Simulation summary

compound & method & hole barrier from RbLaSe2 into ZrS2 [eV] & electron barrier from ZrS2 into RbLaSe2 [eV] \\
\hline
R-3m RbLaSe2(10-14) on P-3m1 ZrS2(0001) & r2SCAN+rVV10 with HSE06 band edges & 1.10 & 2.30 \\